Simulation summary

* SnSi4C3Ge2(100) in I-4m2, 6.9 Å slab: PBEsol calculated band gap 0.00 eV
* FePt2Hg in P4/mmm, neutral Hg vacancy, 32-atom cell, from the pure elements: MACE-MPA-0 (machine-learned potential) formation energy -0.16 eV
* Ge2Si5 in R3m: PBE calculated widest gap near the Fermi level 0.431 eV, calculated gap between filled and empty levels 0.431 eV
* rubidium zinc chloride RbZnCl3 in P63/mmc: PBEsol mean electronic relative permittivity 3.078, long-wavelength refractive index (mean over directions) 1.754, birefringence (extraordinary less ordinary index) 0.064